Computed values

| Crystal | Space group | Functional | Formation enthalpy [eV atom⁻¹] |
|---|---|---|---|
| Rb2TaNbO6 | Pmm2 | SevenNet-l3i5 (machine-learned potential) | -2.51 |